Computed values

Task: estimate the ωB97M-V//r2SCAN+rVV10 result for HNEt2 adsorbed on α-quartz SiO2(0001) with 9.7 geminal silanols per nm² (coverage 0.70 per nm², reacted: C4H12N (with H from the surface, unbound)) (remark: the same calculation in r2SCAN+rVV10 missed its lab check; other products may be lower).
Answer: reactive adsorption energy from the gas (negative if exothermic) -0.83 eV

Task: estimate the RPBE-D3//r2SCAN+rVV10 result for SnCl₄/Si(100)-p(2×2), clean surface with buckled dimers (coverage 0.85 per nm², reacted: split into SnCl2 (on Si) and 2 × Cl (on Si), 2 Sn-Cl bonds opened) (remark: the same calculation in r2SCAN+rVV10 missed its lab check; other products may be lower).
Answer: reactive adsorption energy from the gas (negative if exothermic) -4.91 eV